bare Ru(0001), tetrakis(dimethylamido)hafnium adsorbed on a full inhibitor layer of butanoic acid (bound by nPrCOOH → C4H7O2* + ½ H2; 6.3 per nm²), 1.57 nm² cell, gas at 10 Pa by transition-state theory on rev-vdW-DF2//r2SCAN+rVV10 (remark: not checked against measurements; with estimated vibrations) -> base-10 logarithm of the equilibrium fractional coverage of the intact adsorbate at 250 °C, without reactions -11.5
amorphous SiO2 with 4.1 OH per nm², (cyclopentadienyl)tris(dimethylamido)hafnium adsorbed on a full inhibitor layer of butyl(dimethylamino)dimethylsilane (bound by SiMe2(nBu)(NMe2) + H* → SiC6H15* + C2H7N; 2.1 per nm²), less one molecule per cell,, 1.45 nm² cell, gas at 10 Pa by transition-state theory on rev-vdW-DF2//r2SCAN+rVV10 (remark: not checked against measurements; one patch of a glass that a learned potential made; the slab has a lower form; with estimated vibrations) -> base-10 logarithm of the equilibrium fractional coverage of the intact adsorbate at 250 °C, without reactions -7.0
amorphous Al2O3 with 7.2 OH per nm², Mo(CO)6 adsorbed on a full inhibitor layer of CF3COOH (bound by CF3COOH + OH* → C2O2F3* + H2O; 3.6 per nm²), less one molecule per cell,, 1.11 nm² cell, gas at 10 Pa by transition-state theory on optB88-vdW//r2SCAN+rVV10 (remark: not checked against measurements; one patch of a glass that a learned potential made; the slab has a lower form; with estimated vibrations) -> base-10 logarithm of the equilibrium fractional coverage of the intact adsorbate at 250 °C, without reactions -1.8
amorphous HfO2 with 6.7 OH per nm², dimethylbis(methylcyclopentadienyl)hafnium adsorbed on a full inhibitor layer of butanethiol (bound by BuSH + OH* → C4H9S* + H2O; 3.3 per nm²), less one molecule per cell,, 1.19 nm² cell, gas at 10 Pa by transition-state theory on rev-vdW-DF2//r2SCAN+rVV10 (remark: not checked against measurements; one patch of a glass that a learned potential made; with estimated vibrations) -> base-10 logarithm of the equilibrium fractional coverage of the intact adsorbate at 250 °C, without reactions -7.4